First-principles data

Sc2IrSi2 (P4/mbm) by DFT-r2SCAN → quadrupole coupling size (Ir) 116 MHz, highest NQR line (Ir) 57.8 MHz, field gradient Vzz (Si) 2.13 ×10²¹ V/m², field gradient's asymmetry (Si) 0.27
Rb3KHg2F9 (P-3m1) by DFT-r2SCAN → Curie temperature 106 K, magnon bandwidth 1200 meV
amorphous (B2O3)0.545(SiO2)0.374(La2O3)0.081 by r²SCAN+U with HSE06's shift (remark: a learned potential made the glass) → computed Tauc gap 6.844 eV, refractive index at 633 nm 1.552
La2ZnSnS5 (Cmc2_1) by r²SCAN+SOC (remark: The undoped crystal's own electrons and holes change the coefficient by 10 μV/K or more up to 10¹⁹ per cm³ at 900 K, and the second set's often at heavier doping and lower temperature too. Those values hang on the gap, and on giving electrons and holes the same relaxation time. r2SCAN usually makes a gap too narrow. HSE06 gives these bands a gap of 1.09 eV) → undoped Seebeck coefficient (600 K) -25 μV/K, undoped Seebeck coefficient (900 K) -55 μV/K